Simulation summary

With HSE06, we obtain for a gold substitutional on platinum (Au_Pt) in orthorhombic Al₃PtTaTi (space group Amm2) (1 in 6) a substitution energy E_sub of 1.1 eV.
Calculations on a palladium substitutional on iridium (Pd_Ir) in hexagonal Ir₃Ru (space group P6₃/mmc) (1 in 18) with HSE06 yield a substitution energy E_sub of 0.6 eV.
With r²SCAN+D3(BJ), we obtain for a zirconium substitutional on strontium (Zr_Sr) in cubic AlHfO₆Sr₂ (space group Fm-3m) (1 in 8) a substitution energy E_sub of -3.7 eV.
With revTPSS, we obtain for a tin substitutional on silicon (Sn_Si) (3-fold site) in trigonal Si₅Yb₃ (space group P31m) (1 in 15) (remark: doubtful: it includes the strain energy of another functional's geometry) a substitution energy E_sub of 0.1 eV.